Computed values

UVMoO6 (Cm) by DFT-PBEsol (remark: doubtful: the cell and its end members may not have kept one structure) → mixing energy relative to UV2O6 and UMo2O6 in the C2/m structure 67.11 meV/atom